We ran r2SCAN meta-GGA on monoclinic strontium tellurite (SrTeO3) (P2_1/m, No. 11) and found that its calculated band gap is 2.48 eV.
When LiSrP (P63/mmc) is calculated with HSE06 hybrid DFT, the calculated band gap is 2.06 eV.
When orthorhombic Hf2ON2 (Immm, No. 71) is calculated with r2SCAN meta-GGA, the calculated band gap is 1.21 eV.
We ran r2SCAN meta-GGA on hexagonal BaCo2Ga9 (P6/mmm, No. 191) and found that its calculated band gap is 0.00 eV.
When K2MgSnSe4 (I-42m) is calculated with HSE06 hybrid DFT, the calculated band gap is 2.93 eV.
When orthorhombic palladium diphosphide (PdP2) (Cmmm, No. 65) is calculated with r2SCAN meta-GGA, the calculated band gap is 0.00 eV. Measurements on PdP2 (C2/c) find a band gap of 0.65 eV.
When TlHCO2 (C2/c) is calculated with HSE06 hybrid DFT, the calculated band gap is 3.97 eV.
When hexagonal KNaO (P-62m, No. 189) is calculated with HSE06 hybrid DFT, the calculated band gap is 3.38 eV.
We ran HSE06 hybrid DFT on monoclinic LiScAs2O7 (C2, No. 5) and found that its calculated band gap is 5.98 eV.
We ran HSE06 hybrid DFT on orthorhombic lutetium(III) chloride (LuCl3) (Cmcm, No. 63) and found that its calculated band gap is 5.00 eV.
We ran HSE06 hybrid DFT on cubic perovskite CsHgF3 and found that its calculated band gap is 2.43 eV.
When cubic Mg6SbAsN2 (Fm-3m, No. 225) is calculated with r2SCAN meta-GGA, the calculated band gap is 1.65 eV.